DFT results

Compound; Theory; Remark; log10 of the rate constant of the forward reaction in s⁻¹ at 200 °C; log10 of the rate constant of the forward reaction in s⁻¹ at 300 °C; log10 of the rate constant of the forward reaction in s⁻¹ at 400 °C
loss of one H atom from adsorbed Ir(CH2CHCH2)(CO)3 to the Ir(111) surface, leaving Ir(CH2CHCH)(CO)3* and H*; harmonic transition-state theory on rev-vdW-DF2; "this method missed its lab check on barriers; a bond is so stretched that an adsorbate may be little more than its pieces; a ligand is bound by another atom than usual; the barrier may be far too high, as the path may not begin at the reactant's lowest pose; it probably has a faster way to split"; 7.8; 8.8; 9.5